Q: What does r²SCAN give for tetragonal Fe<sub>2</sub>B?
A: The magnetic moment per atom is 1.55 μB/atom.
In experiments on it, the saturation moment per atom is 1.27 μB (0 K, absolute saturation).